{"formula": "intermetallic Cu4Au4Zn", "sg": "I4/mmm, tetragonal", "xc": "r2SCAN", "450 nm reflectance [%]": 50, "550 nm reflectance [%]": 65, "633 nm reflectance [%]": 81, "650 nm reflectance [%]": 83}
{"formula": "LaAuGe", "sg": "P63mc", "xc": "r2SCAN", "formation energy per atom [eV atom⁻¹]": -0.98}
{"formula": "KTbCr2O8", "sg": "P212121", "xc": "HSE06", "remark": "4f levels left out", "calculated Eg (direct) [eV]": 4.13}
{"formula": "Rb2CoF4 (rubidium cobalt fluoride)", "sg": "I4/mmm, tetragonal", "xc": "r2SCAN+U", "Co NQCC (absolute value) [MHz]": 94.8, "highest-frequency Co NQR line [MHz]": 20.0}
{"formula": "intermetallic Sr2Zn4In3Sn", "sg": "P-4m2, tetragonal", "xc": "r2SCAN", "average QTAIM atomic volume of Sr [Å^3]": 20.7, "average QTAIM atomic volume of Zn [Å^3]": 21.2, "average QTAIM atomic volume of In [Å^3]": 28.1, "average QTAIM atomic volume of Sn [Å^3]": 29.8}
{"formula": "intermetallic PdAg3Au2", "sg": "P6/mmm, hexagonal", "xc": "r2SCAN", "unscreened Drude plasma energy [eV]": 6.31, "lowest principal unscreened plasma frequency [eV]": 5.27, "LSPR quality factor −ε′/ε″ (λ = 633 nm)": 0.72, "solar absorptance of an opaque sample [%]": 30, "light transmittance τv of a 10 nm layer [%]": 33, "width of the hyperbolic region [eV]": 0.00}
{"formula": "Tb3ReB7 (terbium rhenium boride)", "sg": "Cmcm, orthorhombic", "xc": "r2SCAN", "K0 [GPa]": 175}
{"formula": "Sr8Sb5At", "sg": "I-4, tetragonal", "xc": "r2SCAN+rVV10", "average QTAIM atomic volume of Sr [Å^3]": 21.7, "average QTAIM atomic volume of Sb [Å^3]": 55.2, "average QTAIM atomic volume of At [Å^3]": 52.6}
{"formula": "YZnB5O10", "sg": "P21/c", "xc": "r2SCAN shifted to the HSE06 gap", "static refractive index n(0)": 1.73, "electronic dielectric constant": 3.00, "refractive index n (λ = 589 nm)": 1.75, "double refraction at long wavelengths": 0.032, "double refraction for 589 nm light": 0.033, "νd": 78}
{"formula": "CaPd6Au5", "sg": "Immm", "xc": "r2SCAN", "average QTAIM atomic volume of Ca [Å^3]": 11.3, "average QTAIM atomic volume of Pd [Å^3]": 16.3, "average QTAIM atomic volume of Au [Å^3]": 18.4}
{"formula": "intermetallic In5Ga5Sn", "sg": "P-6m2, hexagonal", "xc": "r2SCAN", "free-carrier plasma frequency [eV]": 6.68, "rms band velocity at the Fermi level [×10⁵ m/s]": 9.55, "figure of merit ρ0λ [×10⁻¹⁶ Ω m²]": 11.4, "min. plasma freq. [eV]": 6.47, "plasma frequency along the direction where it is highest [eV]": 6.78, "ρλ along the most favorable axis [×10⁻¹⁶ Ω m²]": 11.3}
{"formula": "NbV2Ru3", "sg": "P4/mmm", "xc": "r2SCAN", "ε′(633 nm)": 15, "imaginary dielectric function ε2(633 nm)": 44}
{"formula": "YPdCuSi2", "sg": "I-4m2", "xc": "r2SCAN", "resistivity–mean free path product along the worst axis [×10⁻¹⁶ Ω m²]": 15.6}
{"formula": "Rb2MgHgF6 (rubidium magnesium mercury fluoride)", "sg": "Fm-3m, cubic", "xc": "r2SCAN", "formation energy per atom [eV atom⁻¹]": -2.86}
{"formula": "intermetallic La2Pd3AlSn4", "sg": "P-4m2, tetragonal", "xc": "r2SCAN", "theoretical density [g cm⁻³]": 7.97}
{"formula": "Ag2VO2(AsO4)", "sg": "P-1, triclinic", "xc": "r2SCAN", "VB1–VB2 splitting [eV]": 0.03}
{"formula": "intermetallic BaPd2In2", "sg": "I4/mmm, tetragonal", "xc": "r2SCAN", "average QTAIM atomic volume of Ba [Å^3]": 27.7, "average QTAIM atomic volume of Pd [Å^3]": 25.1, "average QTAIM atomic volume of In [Å^3]": 24.6}
{"formula": "Tb2Te4O11", "sg": "C2/c", "xc": "HSE06", "remark": "4f levels left out", "calculated Eg (direct) [eV]": 4.75, "calculated Eg^SOC [eV]": 4.60, "calculated min. direct gap (incl. SOC) [eV]": 4.72}
{"formula": "C16H17NSi", "sg": "P21/m", "xc": "r2SCAN+rVV10", "average QTAIM atomic volume of N [Å^3]": 13.7, "average QTAIM atomic volume of H [Å^3]": 7.1, "average QTAIM atomic volume of Si [Å^3]": 4.5, "average QTAIM atomic volume of C [Å^3]": 11.3}
{"formula": "Pd8Pt2Sb (palladium platinum antimonide)", "sg": "C2/m, monoclinic", "xc": "r2SCAN", "interband imaginary permittivity ε″ at 0.5 eV": 145, "interband imaginary permittivity ε″ at 0.75 eV": 83, "interband imaginary permittivity ε″ at 1 eV": 55, "interband imaginary permittivity ε″ at 1.25 eV": 39, "interband imaginary permittivity ε″ at 1.5 eV": 30, "interband imaginary permittivity ε″ at 2 eV": 20}
{"formula": "intermetallic ScHfAg", "sg": "C2/m, monoclinic", "xc": "r2SCAN", "Hf NQCC (absolute value) [MHz]": 1157, "highest-frequency Hf NQR line [MHz]": 247, "electric field gradient Vzz at Ag [×10²¹ V/m²]": -3.60, "Ag-site field-gradient asymmetry parameter": 0.18}
{"formula": "NiCr3O6 (nickel chromium oxide)", "sg": "R3, rhombohedral", "xc": "r2SCAN+U", "15 component of the elastic stiffness tensor in Voigt notation [GPa]": -1.7}
{"formula": "Cs4NpO5 (cesium neptunium oxide)", "sg": "I4, tetragonal", "xc": "r2SCAN+U", "calculated Eg (direct) [eV]": 2.32, "calculated Eg^SOC [eV]": 1.95}
{"formula": "Ca3Ru", "sg": "Cmcm", "case": "99Ru Mössbauer spectrum", "xc": "r2SCAN+rVV10", "chemical isomer shift of Ru relative to ruthenium metal [mm/s]": -0.12, "Ru quadrupole coupling constant [mm/s]": -0.14, "electric field gradient Vzz at Ru [×10²¹ V/m²]": -1.79, "Ru-site field-gradient asymmetry parameter": 0.20}